Simulation summary

wurtzite SiGe was studied in r²SCAN+SOC (remark: doubtful: it includes the strain energy of another functional's geometry), where its energy per atom referenced to the P21 structure equals 17.00 meV atom⁻¹.
HZO (HfZrO₄) (P2₁/c) was studied in MACE-MPA-0 (machine-learned potential), where its energy per atom referenced to the P21 structure equals 32.13 meV atom⁻¹.